Computed values

Crystal & Symmetry & Case & expt. & Theory & Theoretical bandgap energy [eV] \\
\hline
cadmium tin phosphide & R3m, No. 160 & (11$\bar{2}$0) surface, 6.2-Å-thick slab & bulk CdSnP2 (chalcopyrite, I-42d): band gap 1.17 eV (298 K, direct) & vdW-DF-C09 & 0.00 \\